First-principles data

KS₄TaTl₂ (I4̄2m)
functional: r²SCAN+rVV10
total magnetic moment per atom: 0.00 μ_B/atom

Ga₄MgN₄ (R3̄m)
functional: HSE06
total magnetic moment per atom: 0.00 μ_B/atom

ScBC (P63/mmc)
functional: r²SCAN+rVV10
total magnetic moment per atom: 0.00 μ_B/atom

NaBC₄O₈ (sodium bis(oxalato)borate) (Cmcm)
functional: r2SCAN
total magnetic moment per atom: 0.00 μ_B/atom

Cr₃H₄Ni (P4/mmm)
functional: r2SCAN
total magnetic moment per atom: 0.00 μ_B/atom

LaAu (Pnma)
functional: r2SCAN
total magnetic moment per atom: 0.00 μ_B/atom

Ca₆GeNiY₂ (Amm2)
functional: r2SCAN
total magnetic moment per atom: 0.08 μ_B/atom

TiAs₂ (titanium diarsenide) (I4/mcm)
functional: r2SCAN
total magnetic moment per atom: 0.00 μ_B/atom

InPbRh₃Se₂ (R3̄m)
functional: r2SCAN
total magnetic moment per atom: 0.00 μ_B/atom

BiNbO₄ (bismuth niobate) (Cc)
functional: r²SCAN+D3
total magnetic moment per atom: 0.00 μ_B/atom

Pb₈Pd₅ (Pm3̄m)
functional: r2SCAN
total magnetic moment per atom: 0.00 μ_B/atom

RbCaF3 (Pm-3m)
functional: r2SCAN
total magnetic moment per atom: 0.00 μ_B/atom